TiPtPb in F-43m, no. 216 by r²SCAN => formation energy from the elements -0.62 eV/atom
B2O3 in Cmcm by r2SCAN+rVV10 => formation energy from the elements -2.54 eV/atom; vs lab value: B2O3 (phase not stated): formation enthalpy -1263.6 kJ/mol (298 K)
CrI2 (chromium diiodide) in C2/m, no. 12 by r2SCAN+rVV10 => formation energy from the elements -0.59 eV/atom; vs lab value: formation enthalpy -158.2 kJ/mol (monoclinic, 298 K)
SrCu2ZnO4 in I4mm, no. 107 by HSE06 => formation energy from the elements -1.25 eV/atom
BiAsI5Cl in P-1, no. 2 by r2SCAN+D4 => formation energy from the elements -0.45 eV/atom
Eu5Nb4VO20 in I4_1/a, no. 88 by r²SCAN => formation energy from the elements -3.11 eV/atom
Na2WTcO6 in P21/m by r2SCAN+rVV10 => formation energy from the elements -2.15 eV/atom
Pb2CrOsO6 in R-3, no. 148 by r²SCAN => formation energy from the elements -1.49 eV/atom
shortite Na2Ca2(CO3)3 by PBE => formation energy from the elements -2.08 eV/atom
KCo2ScS4 in P-3m1, no. 164 by r²SCAN => formation energy from the elements -1.21 eV/atom
Eu2In in Pnma, no. 62 by PBE => formation energy from the elements -0.39 eV/atom
Na4NiOF4 in Cm, no. 8 by r2SCAN+U => formation energy from the elements -2.55 eV/atom
Mg3Au in Pm-3m by PBEsol => formation energy from the elements -0.34 eV/atom
Li3MgOsO5 in C2/c, no. 15 by r²SCAN => formation energy from the elements -2.01 eV/atom
NaSn2I5 in I4/mcm, no. 140 by r2SCAN+rVV10 => formation energy from the elements -0.70 eV/atom
TlCrCl3 in C222_1, no. 20 by r2SCAN+U => formation energy from the elements -1.29 eV/atom
K5Na3S4 in P-42m, no. 111 by HSEsol => formation energy from the elements -1.15 eV/atom
LaCdPO in P4/nmm, no. 129 by r²SCAN => formation energy from the elements -1.99 eV/atom
GdBi2O4F in I-4m2, no. 119 by r²SCAN => formation energy from the elements -2.31 eV/atom
FeHPO4 in P2_1, no. 4 by r2SCAN+U => formation energy from the elements -1.95 eV/atom
Mg3VO4 in P4/mmm, no. 123 by r²SCAN => formation energy from the elements -2.77 eV/atom
Sr2FeRuO6 in P-1, no. 2 by r2SCAN+U => formation energy from the elements -2.29 eV/atom
Ti4MnAl8 in Cmmm by r²SCAN => formation energy from the elements -0.36 eV/atom
RbRuClF4 in Ima2, no. 46 by r²SCAN => formation energy from the elements -2.11 eV/atom
TlSr2GdTe4 in I4/mmm, no. 139 by r²SCAN => formation energy from the elements -1.58 eV/atom
AgSbSe2F6 in C2/c by r²SCAN => formation energy from the elements -1.80 eV/atom
La2ScAlO6 in R-3, no. 148 by r²SCAN => formation energy from the elements -3.71 eV/atom
YRuIrB2 in F222, no. 22 by PBE => formation energy from the elements -0.68 eV/atom
KHgPb in P6_3/mmc, no. 194 by r²SCAN => formation energy from the elements -0.20 eV/atom
RbAlMo2O8 (rubidium aluminum molybdate) in P-3m1, no. 164 by PBEsol => formation energy from the elements -2.30 eV/atom
TlCaF3 in R3m, no. 160 by HSE06 => formation energy from the elements -3.12 eV/atom
Mg2NiO3 in Immm, no. 71 by r2SCAN+U => formation energy from the elements -2.45 eV/atom